Relaxed structures from a DFT study of Ge on C's site next to interstitial C in C (Fd-3m)

They can include metastable forms and reference structures, such as a clean host or a free molecule. Learned potentials proposed many of the starting structures, and made any amorphous part.

A periodic cell (C256Ge, charge +1, net moment 1 μB), relaxed in HSE06:
257
Lattice="-7.0907 7.0907 7.0907 7.0907 -7.0907 7.0907 7.0907 7.0907 -7.0907" pbc="T T T"
C 7.08 5.328 -5.317
C 5.32 7.094 -5.32
C 6.2 4.435 -4.43
C 4.439 6.211 -4.433
C 7.081 3.55 -3.541
C 5.317 5.318 -3.547
C 3.551 7.092 -3.546
C 4.43 4.417 -2.672
C 7.969 4.439 -2.655
C 6.203 6.205 -2.658
C 4.437 7.977 -2.66
C 2.669 9.74 -2.655
C 9.734 2.68 -2.648
C 7.082 1.77 -1.769
C 10.637 1.782 -1.777
C 5.314 3.53 -1.783
C 8.854 3.552 -1.763
C 3.545 5.29 -1.798
C 7.085 5.317 -1.768
C 5.319 7.092 -1.776
C 3.556 8.86 -1.771
C 1.783 10.619 -1.762
C 6.2 0.888 -0.888
C 4.426 2.648 -0.893
C 7.976 2.651 -0.888
C 2.652 4.417 -0.892
C 6.204 4.404 -0.899
C 4.42 6.16 -0.918
C 7.977 6.203 -0.878
C 2.637 7.96 -0.906
C 0.888 9.74 -0.876
C 0.887 13.285 -0.879
C 3.444 6.967 -0.097
C 3.542 0.004 -0.003
C 7.093 0.008 -0.005
C 10.645 0.006 -0.005
C 1.764 1.767 -0.008
C 5.314 1.765 -0.003
C 8.87 1.769 -0.004
C 3.536 3.524 -0.008
C 7.095 3.521 -0.005
C 1.744 5.288 0
C 5.313 5.263 -0.021
C 8.866 5.31 0.006
C -0.003 7.09 0.005
C 7.087 7.09 0.013
C 1.77 8.86 0.011
C -0.002 10.624 0.016
C 2.652 -0.875 0.885
C 6.206 -0.869 0.881
C 9.763 -0.872 0.882
C 13.291 -0.883 0.886
C 0.88 0.886 0.882
C 4.428 0.886 0.883
C 7.983 0.886 0.883
C 11.528 0.886 0.882
C 2.649 2.647 0.881
C 6.205 2.642 0.884
C 9.762 2.645 0.884
C 0.869 4.413 0.883
C 4.421 4.393 0.882
C 8.006 4.38 0.881
C 6.252 6.066 0.865
C -0.889 6.208 0.891
C 2.621 6.157 0.878
C 0.882 7.977 0.892
C -0.889 9.744 0.896
C 2.622 9.795 0.907
C 0.869 11.536 0.893
Ge 4.495 7.985 0.956
C 10.649 -1.758 1.771
C 3.532 -1.745 1.774
C 7.098 -1.744 1.767
C 1.765 0.006 1.771
C 5.315 0.008 1.771
C 8.871 0.007 1.77
C -0.006 1.769 1.769
C 3.54 1.765 1.769
C 7.094 1.763 1.772
C 10.646 1.766 1.77
C -1.771 3.544 1.77
C 1.756 3.524 1.769
C 5.316 3.515 1.773
C 8.885 3.514 1.772
C 7.14 5.222 1.763
C -0.004 5.315 1.771
C 3.509 5.25 1.773
C -1.774 7.093 1.775
C 1.764 7.09 1.774
C -0.005 8.864 1.779
C -1.774 10.636 1.775
C 1.74 10.673 1.779
C 5.385 6.706 1.892
C 3.415 9.016 1.921
C 2.626 -2.611 2.668
C 6.204 -2.617 2.658
C 9.769 -2.634 2.655
C 0.873 -0.873 2.66
C 4.425 -0.87 2.661
C 7.982 -0.872 2.657
C -0.887 0.887 2.657
C 2.656 0.887 2.656
C 6.203 0.885 2.658
C 9.758 0.885 2.658
C 4.427 2.641 2.661
C 7.988 2.639 2.661
C -2.649 2.652 2.657
C 0.879 2.65 2.655
C -0.887 4.433 2.654
C 2.635 4.395 2.66
C 6.213 4.374 2.671
C 9.776 4.399 2.659
C 4.382 6.04 2.718
C 8.05 6.095 2.655
C 0.883 6.203 2.658
C -0.889 7.978 2.659
C 2.618 7.995 2.7
C 0.872 9.759 2.667
C 6.28 7.321 2.757
C 7.099 -3.496 3.55
C 8.869 -1.759 3.542
C -0.004 0.006 3.544
C 3.539 0.008 3.549
C 7.088 0.006 3.543
C -1.767 1.773 3.542
C 1.774 1.768 3.539
C 5.316 1.763 3.55
C 8.871 1.763 3.548
C -3.528 3.531 3.544
C 0.002 3.548 3.538
C -1.772 5.326 3.536
C 1.77 5.313 3.541
C -3.545 7.088 3.544
C -0.004 7.096 3.542
C 3.543 7.077 3.544
C -1.776 8.862 3.542
C 3.498 -3.451 3.583
C 1.752 -1.747 3.551
C 5.312 -1.745 3.552
C 3.536 3.517 3.551
C 7.101 3.511 3.556
C 5.302 5.214 3.6
C 8.908 5.26 3.554
C 7.206 6.888 3.644
C 1.741 8.869 3.576
C 7.981 -2.636 4.435
C 2.65 -0.872 4.44
C 6.201 -0.873 4.436
C 9.751 -0.886 4.426
C 0.896 0.89 4.42
C 4.428 0.886 4.438
C 7.971 0.882 4.427
C 2.656 2.649 4.432
C 6.205 2.638 4.443
C -0.879 2.667 4.421
C -2.652 4.444 4.416
C 0.887 4.437 4.426
C 7.991 4.396 4.444
C -4.422 6.193 4.432
C -0.887 6.216 4.42
C 2.658 6.199 4.435
C -2.662 7.977 4.427
C 0.872 7.981 4.443
C 4.441 7.986 4.41
C -0.891 9.745 4.429
C 6.198 -4.362 4.458
C 4.417 -2.612 4.455
C 4.423 4.374 4.466
C 6.202 6.098 4.499
C 5.31 -3.505 5.34
C 8.857 -3.548 5.311
C 7.086 -1.76 5.322
C 3.539 -1.748 5.335
C 1.769 0.007 5.324
C 5.315 0.005 5.326
C 8.847 0 5.303
C 0.031 1.779 5.291
C 3.542 1.768 5.325
C 7.092 1.763 5.325
C 5.316 3.512 5.342
C -1.766 3.58 5.289
C 1.782 3.552 5.311
C -3.539 5.319 5.317
C 0.004 5.343 5.3
C 3.548 5.308 5.322
C -5.31 7.083 5.323
C -1.775 7.097 5.312
C 1.774 7.096 5.316
C 5.331 7.082 5.312
C -3.551 8.859 5.311
C 7.101 5.262 5.359
C 4.433 -4.424 6.204
C 7.969 -4.436 6.194
C 2.659 -2.654 6.21
C 6.2 -2.641 6.216
C 4.427 -0.874 6.216
C 7.969 -0.887 6.206
C -0.844 0.907 6.17
C 2.655 0.889 6.212
C 6.203 0.884 6.212
C 4.431 2.644 6.218
C -2.638 2.703 6.174
C 0.9 2.68 6.192
C -4.43 4.433 6.207
C 2.664 4.436 6.206
C 6.204 4.4 6.229
C -0.877 4.478 6.175
C -2.66 6.216 6.198
C 0.892 6.218 6.198
C 4.434 6.202 6.201
C -4.433 7.974 6.202
C 2.665 7.979 6.198
C 6.204 7.974 6.198
C -1.62 1.923 6.971
C 0.04 3.64 7.048
C 5.317 -5.318 7.086
C 7.079 -3.552 7.087
C 3.547 -3.545 7.092
C 5.316 -1.763 7.1
C 3.542 0.005 7.099
C 1.775 1.785 7.093
C 5.316 1.766 7.101
C 3.55 3.547 7.093
C -3.542 3.563 7.096
C -5.319 5.32 7.096
C -1.772 5.346 7.079
C 1.79 5.344 7.085
C 5.32 5.314 7.093
C 7.089 7.088 7.088
C -0.829 2.81 7.895
C 6.2 -4.436 7.972
C 4.434 -2.659 7.977
C 2.659 -0.889 7.98
C 0.877 0.906 7.992
C 4.43 0.886 7.983
C 2.666 2.671 7.98
C 4.434 4.435 7.979
C -2.668 4.474 7.968
C 0.913 4.481 7.965
C 0.067 1.982 8.791
C -1.787 3.623 8.849
C 3.55 -1.778 8.865
C 1.774 -0.007 8.877
C 3.545 1.774 8.863
C 1.808 3.596 8.858
C -0.964 1.502 9.639
C 4.433 -0.885 9.746
C 2.659 0.885 9.75
C 0.935 2.745 9.745
C 4.43 2.657 9.747
C -2.75 2.811 9.799
C 1.768 1.775 10.621
C 3.546 3.542 10.626
C -1.86 1.967 10.661
C 0.89 0.868 11.519
C 2.654 2.657 11.516
C -0.016 1.769 12.393

A periodic cell (C256Ge, net moment 2 μB), relaxed in r2SCAN:
257
Lattice="-7.1201 7.1201 7.1201 7.1201 -7.1201 7.1201 7.1201 7.1201 -7.1201" pbc="T T T"
C 5.346 7.131 -5.347
C 7.97 6.252 -4.418
C 5.345 5.347 -3.567
C 5.33 8.907 -3.553
C 7.09 7.126 -3.534
C 6.237 2.678 -2.674
C 4.459 4.466 -2.68
C 8.011 4.45 -2.671
C 6.22 6.235 -2.66
C 4.451 8.001 -2.671
C 7.128 1.784 -1.784
C 10.682 1.776 -1.769
C 3.606 1.879 -1.816
C 5.361 3.588 -1.786
C 8.901 3.559 -1.778
C 3.566 5.349 -1.785
C 7.123 5.346 -1.779
C 5.338 7.116 -1.774
C 3.566 8.873 -1.786
C 6.241 0.899 -0.899
C 9.794 0.887 -0.887
C 2.757 1.051 -0.946
C 0.891 2.717 -0.889
C 4.482 2.721 -0.902
C 8.014 2.673 -0.891
C 2.676 4.469 -0.893
C 6.243 4.463 -0.892
C 9.782 4.456 -0.888
C 0.891 6.229 -0.889
C 4.453 6.232 -0.887
C 2.673 7.991 -0.892
C 6.236 8.002 -0.885
C 4.47 9.754 -0.888
C 2.703 11.411 -0.928
C 3.677 0.152 -0.147
C 1.694 12.059 -0.086
C 10.684 0.001 -0.001
C 5.37 1.816 -0.007
C 8.902 1.779 -0.003
C 1.796 1.868 0.016
C 3.573 3.591 -0.001
C 7.13 3.569 -0.002
C 1.782 5.349 0.002
C 5.348 5.347 0.002
C 3.565 7.112 0.004
C 1.78 8.867 0
C 5.355 8.879 0.003
C 3.592 10.61 -0.001
C -0.033 0.223 0.069
C 4.48 0.933 0.866
C 8.011 0.882 0.878
C 11.568 0.901 0.886
C 2.678 2.717 0.898
C 6.245 2.682 0.881
C 9.787 2.673 0.888
C 0.887 4.469 0.896
C 4.457 4.462 0.89
C 8.013 4.452 0.89
C 2.674 6.23 0.894
C 6.236 6.229 0.894
C 0.888 7.991 0.894
C 4.459 7.996 0.896
C 2.679 9.746 0.899
C 0.852 11.411 0.923
C -0.861 13.371 0.864
C 0.834 1.051 0.977
C 5.338 -0.004 1.767
C 8.903 -0.007 1.768
C 3.555 1.799 1.775
C 7.122 1.763 1.759
C 10.677 1.781 1.778
C -0.036 1.879 1.826
C 1.778 3.591 1.794
C 5.34 3.561 1.773
C 8.896 3.555 1.777
C -0.005 5.349 1.786
C 3.564 5.345 1.784
C 7.121 5.337 1.782
C 1.784 7.112 1.785
C 5.349 7.114 1.788
C -0.006 8.873 1.786
C 3.569 8.876 1.789
C 1.779 10.61 1.812
C 0.008 12.453 1.765
C 1.632 0.152 1.898
C 8.006 2.633 2.64
C 9.796 -2.655 2.655
C 4.467 -0.909 2.688
C 8.011 -0.892 2.66
C 11.578 -0.886 2.659
C -0.903 0.914 2.682
C 2.646 0.933 2.7
C 6.225 0.878 2.657
C 9.791 0.876 2.656
C 0.878 2.721 2.702
C 4.446 2.671 2.666
C 6.229 4.435 2.66
C 9.782 4.45 2.677
C -0.9 4.466 2.679
C 2.67 4.462 2.677
C 0.893 6.232 2.673
C 4.454 6.225 2.674
C 8.009 6.228 2.677
C -0.891 8.001 2.671
C 2.676 7.996 2.68
C 0.892 9.753 2.691
C 4.457 9.774 2.677
C 2.68 11.524 2.702
C -0.888 11.569 2.66
C 10.686 -3.533 3.541
C 8.901 1.746 3.536
C 5.328 1.759 3.548
C 7.112 3.494 3.51
C 7.123 -3.544 3.553
C 1.778 -1.78 3.563
C 5.354 -1.779 3.574
C 8.903 -1.773 3.55
C 3.547 -0.004 3.559
C 7.118 -0.011 3.551
C 10.685 -0.004 3.551
C 1.773 1.816 3.59
C -0.006 3.587 3.581
C 3.553 3.561 3.56
C 10.672 3.552 3.558
C -1.788 5.347 3.565
C 1.781 5.347 3.568
C 5.337 5.33 3.557
C 8.876 5.332 3.571
C -3.567 7.131 3.566
C 0.006 7.116 3.559
C 3.568 7.114 3.569
C -1.773 8.907 3.55
C 1.783 8.879 3.575
C 0.006 10.677 3.557
C 3.559 10.652 3.585
C 6.226 -4.423 4.447
C 9.805 -4.398 4.424
C 8.013 -2.655 4.444
C 9.794 -0.89 4.442
C 4.437 0.878 4.445
C 8.007 0.868 4.438
C 6.213 2.629 4.433
C 9.792 2.617 4.421
C 7.988 4.339 4.377
C 4.44 4.435 4.449
C -0.88 6.235 4.44
C -2.658 8.034 4.438
C 4.447 -2.669 4.457
C 2.663 -0.891 4.451
C 6.234 -0.895 4.454
C 0.881 0.899 4.462
C -0.894 2.678 4.457
C 2.661 2.682 4.465
C -2.68 4.449 4.452
C 0.888 4.463 4.463
C 2.674 6.229 4.456
C 6.239 6.2 4.459
C -4.476 6.251 4.479
C 0.895 8.002 4.456
C 4.461 8.005 4.459
C 2.673 9.773 4.465
C 7.019 5.111 5.239
C 7.112 -5.283 5.332
C 5.333 -3.544 5.343
C 8.906 -3.529 5.332
C 3.553 -1.779 5.341
C 7.122 -1.773 5.342
C 1.771 -0.001 5.343
C 5.331 -0.011 5.338
C 8.901 -0.01 5.335
C 7.108 1.743 5.328
C -0.004 1.784 5.348
C 3.539 1.763 5.342
C 5.289 3.493 5.332
C 8.908 3.459 5.288
C -1.783 3.557 5.346
C -3.575 5.333 5.348
C 0.001 5.346 5.344
C 3.562 5.337 5.341
C -1.754 7.126 5.31
C 1.783 7.117 5.345
C -5.271 7.343 5.307
C 1.778 3.569 5.35
C 5.356 7.119 5.358
C 6.193 -6.143 6.24
C 4.432 -4.426 6.235
C 6.224 -2.655 6.233
C 0.889 -0.889 6.232
C 4.44 -0.892 6.231
C 2.657 0.882 6.231
C 6.217 0.868 6.227
C 4.419 2.633 6.226
C 7.998 2.609 6.218
C 0.888 2.673 6.235
C 6.157 4.338 6.208
C -0.891 4.45 6.231
C 2.67 4.452 6.233
C 7.936 5.561 6.156
C 0.892 6.231 6.23
C 4.457 6.228 6.229
C -2.638 6.252 6.19
C -6.147 6.85 6.313
C 5.309 -5.29 7.124
C 3.547 -3.546 7.122
C 7.112 -3.529 7.126
C 1.776 -1.777 7.122
C 5.33 -1.773 7.124
C 0.004 -0.003 7.123
C 3.548 -0.007 7.123
C 7.115 -0.01 7.121
C 5.316 1.746 7.121
C 1.777 1.779 7.122
C 7.068 3.459 7.128
C 0.002 3.559 7.121
C 3.557 3.555 7.116
C -1.777 5.34 7.118
C 1.782 5.343 7.117
C 5.351 5.332 7.097
C 0.003 7.12 7.112
Ge -4.533 6.229 7.927
C 6.203 -4.398 8.025
C 4.435 -2.655 8.016
C 2.662 -0.89 8.015
C 6.222 -0.89 8.014
C 0.893 0.887 8.014
C 4.436 0.876 8.011
C 6.201 2.617 8.012
C -0.875 2.653 8.013
C 2.668 2.673 8.007
C -2.638 4.404 8.02
C 4.457 4.45 8.002
C 0.892 4.456 8.003
C -0.89 6.229 8.003
C 2.674 6.23 8.002
C 5.321 -3.533 8.907
C 3.547 -1.774 8.907
C 1.779 0.001 8.904
C 5.331 -0.004 8.905
C 0.01 1.776 8.902
C 3.557 1.781 8.897
C -1.755 3.532 8.9
C 1.781 3.574 8.887
C 5.338 3.552 8.892
C 0.001 5.341 8.893
C 3.567 5.346 8.888
C -3.467 5.222 8.993
C 4.442 -4.444 9.791
C 4.439 -0.886 9.798
C -0.881 0.885 9.802
C 2.666 0.901 9.788
C 0.895 2.694 9.773
C 4.45 2.677 9.783
C -0.883 4.451 9.787
C 1.784 1.83 10.649
C 0.017 -0.001 10.696
C -1.773 1.777 10.688
C 0.9 0.977 11.534

A periodic cell (C256Ge, net moment 2 μB), relaxed in HSE06:
257
Lattice="-7.0907 7.0907 7.0907 7.0907 -7.0907 7.0907 7.0907 7.0907 -7.0907" pbc="T T T"
C 7.935 6.225 -4.399
C 5.322 5.324 -3.553
C 8.861 5.317 -3.543
C 7.06 7.096 -3.519
C 5.307 8.87 -3.538
C 6.21 2.666 -2.663
C 4.44 4.446 -2.669
C 7.977 4.431 -2.66
C 4.432 7.967 -2.66
C 6.193 6.208 -2.648
C 7.097 1.775 -1.776
C 10.637 1.767 -1.762
C 3.592 1.872 -1.81
C 8.864 3.543 -1.771
C 5.338 3.572 -1.779
C 3.551 5.326 -1.778
C 7.093 5.323 -1.772
C 5.315 7.086 -1.767
C 3.551 8.836 -1.779
C 6.214 0.894 -0.895
C 9.753 0.882 -0.883
C 2.744 1.047 -0.941
C 0.886 2.704 -0.886
C 4.463 2.709 -0.897
C 7.98 2.661 -0.888
C 2.664 4.449 -0.889
C 6.216 4.444 -0.888
C 9.741 4.436 -0.885
C 0.886 6.202 -0.885
C 4.434 6.205 -0.883
C 7.976 6.204 -0.885
C 2.662 7.958 -0.888
C 6.209 7.968 -0.882
C 4.452 9.712 -0.885
C 2.693 11.363 -0.926
C 3.665 0.153 -0.15
C 1.685 12.003 -0.087
C 5.347 1.808 -0.008
C 8.864 1.771 -0.003
C 1.787 1.856 0.015
C 3.558 3.575 -0.002
C 7.1 3.554 -0.002
C 1.774 5.326 0.002
C 5.325 5.324 0.002
C 8.859 5.32 0.002
C 3.549 7.082 0.004
C 1.772 8.83 0
C 5.332 8.841 0.003
C 3.577 10.565 0
C -0.036 0.22 0.072
C 4.462 0.929 0.864
C 7.977 0.877 0.874
C 11.52 0.897 0.882
C 2.667 2.705 0.895
C 6.219 2.67 0.878
C 9.746 2.661 0.885
C 0.883 4.449 0.892
C 4.438 4.443 0.886
C 7.979 4.433 0.887
C 2.662 6.203 0.89
C 6.209 6.203 0.891
C 0.884 7.958 0.89
C 4.44 7.962 0.893
C 2.667 9.705 0.895
C 0.846 11.363 0.921
C -0.858 13.315 0.86
C 0.83 1.047 0.972
C 5.315 -0.005 1.76
C 8.865 -0.008 1.76
C 12.414 0.01 1.765
C 3.539 1.79 1.767
C 7.091 1.755 1.752
C 10.632 1.773 1.77
C -0.038 1.872 1.82
C 5.317 3.546 1.765
C 8.858 3.539 1.77
C 1.77 3.575 1.786
C -0.006 5.326 1.779
C 3.548 5.322 1.776
C 7.091 5.314 1.775
C 1.775 7.082 1.777
C 5.326 7.083 1.781
C -0.007 8.836 1.779
C 3.553 8.839 1.781
C 1.772 10.565 1.806
C 0.008 12.4 1.757
C 1.622 0.153 1.893
C 7.977 -0.889 2.649
C 11.53 -0.883 2.648
C 6.198 0.873 2.646
C 9.75 0.871 2.644
C 7.973 2.62 2.629
C 6.202 4.416 2.649
C -0.885 11.52 2.649
C 4.449 -0.905 2.677
C -0.899 0.909 2.67
C 2.635 0.929 2.69
C 0.875 2.709 2.691
C 4.427 2.659 2.655
C 11.514 2.664 2.659
C -0.897 4.446 2.668
C 2.658 4.443 2.666
C 9.741 4.43 2.666
C 0.888 6.205 2.662
C 4.435 6.198 2.663
C 7.975 6.202 2.666
C -0.888 7.967 2.661
C 2.664 7.962 2.669
C 0.887 9.712 2.68
C 4.437 9.733 2.666
C 2.667 11.475 2.691
C 7.093 -3.531 3.539
C 10.642 -3.519 3.526
C 8.866 -1.767 3.536
C 3.532 -0.005 3.543
C 7.087 -0.012 3.536
C 10.64 -0.005 3.536
C 8.863 1.738 3.521
C 5.305 1.751 3.533
C 3.537 3.546 3.546
C 7.081 3.478 3.494
C 10.627 3.537 3.544
C 5.314 5.307 3.542
C 0.005 7.086 3.544
C -1.767 8.87 3.535
C 0.005 10.632 3.542
C 5.332 -1.773 3.56
C 1.764 1.808 3.575
C -0.007 3.572 3.566
C -1.781 5.324 3.55
C 1.773 5.324 3.553
C 8.839 5.309 3.557
C 3.553 7.083 3.554
C 1.775 8.841 3.561
C 3.544 10.607 3.571
C 6.2 -4.406 4.428
C 9.763 -4.381 4.405
C 4.428 -2.659 4.438
C 7.979 -2.645 4.426
C 2.651 -0.888 4.432
C 6.208 -0.892 4.436
C 9.753 -0.887 4.424
C 0.877 0.894 4.443
C 4.418 0.873 4.427
C 7.973 0.864 4.419
C 6.187 2.618 4.415
C 9.751 2.605 4.402
C -0.891 2.666 4.439
C 2.649 2.67 4.447
C 7.955 4.32 4.359
C -2.67 4.43 4.434
C 0.884 4.444 4.445
C 4.421 4.416 4.43
C -0.877 6.208 4.422
C 2.662 6.203 4.438
C 6.211 6.174 4.439
C -2.649 7.999 4.42
C 0.89 7.968 4.438
C 4.442 7.971 4.44
C 2.661 9.731 4.447
C -4.458 6.225 4.461
C 6.985 5.089 5.213
C 7.082 -5.264 5.31
C 5.31 -3.531 5.321
C 8.868 -3.516 5.31
C 3.537 -1.773 5.319
C 7.092 -1.767 5.32
C 1.763 -0.002 5.321
C 5.308 -0.012 5.316
C 8.864 -0.011 5.313
C 7.078 1.736 5.306
C -0.004 1.775 5.326
C 3.524 1.755 5.319
C 8.87 3.445 5.266
C -1.777 3.541 5.324
C 5.266 3.478 5.309
C 1.77 3.554 5.328
C -3.561 5.309 5.327
C 0 5.323 5.322
C 3.547 5.314 5.319
C -1.747 7.096 5.288
C 1.775 7.087 5.323
C 5.333 7.089 5.335
C -5.246 7.311 5.283
C 7.901 5.535 6.129
C 6.167 -6.12 6.213
C 4.413 -4.409 6.209
C 6.198 -2.645 6.207
C 4.421 -0.889 6.205
C 2.646 0.877 6.205
C 6.191 0.864 6.202
C 4.4 2.62 6.201
C 7.965 2.6 6.193
C 0.884 2.661 6.209
C 6.13 4.32 6.183
C -0.888 4.431 6.205
C 2.658 4.433 6.207
C -2.627 6.225 6.164
C 0.887 6.204 6.204
C 4.438 6.202 6.203
C -6.118 6.821 6.292
C 5.286 -5.269 7.095
C 3.531 -3.532 7.092
C 7.082 -3.516 7.096
C 5.307 -1.767 7.094
C 0.004 -0.004 7.094
C 3.532 -0.008 7.093
C 7.085 -0.011 7.092
C 5.293 1.738 7.091
C 1.769 1.771 7.092
C 7.038 3.445 7.098
C 0.001 3.543 7.092
C 3.542 3.539 7.087
C -1.771 5.317 7.089
C 1.774 5.32 7.087
C 5.329 5.309 7.068
C 0.002 7.089 7.082
C 3.549 7.09 7.089
Ge -4.516 6.204 7.893
C 6.177 -4.381 7.991
C 4.415 -2.645 7.983
C 2.65 -0.887 7.982
C 6.196 -0.887 7.981
C 0.889 0.882 7.981
C 4.416 0.871 7.978
C -0.872 2.641 7.98
C 6.173 2.605 7.979
C 2.656 2.661 7.974
C -2.628 4.384 7.986
C 0.887 4.436 7.969
C 4.438 4.43 7.969
C -0.887 6.203 7.97
C 2.663 6.203 7.969
C 5.298 -3.519 8.87
C 3.532 -1.768 8.871
C 1.771 0 8.868
C 5.308 -0.005 8.869
C 0.01 1.767 8.865
C 3.542 1.773 8.86
C -1.748 3.516 8.863
C 5.316 3.537 8.855
C 1.773 3.558 8.85
C 0 5.318 8.856
C 3.552 5.323 8.851
C -3.451 5.198 8.958
C 2.654 0.897 9.748
C 0.89 2.682 9.732
C 4.431 2.664 9.742
C -0.881 4.432 9.747
C 2.664 4.445 9.734
C 4.42 -0.883 9.758
C -0.879 0.88 9.761
C 3.537 0.01 10.643
C -1.766 1.769 10.644
C 1.776 1.822 10.605
C 0.016 -0.002 10.652
C 0.894 0.971 11.486
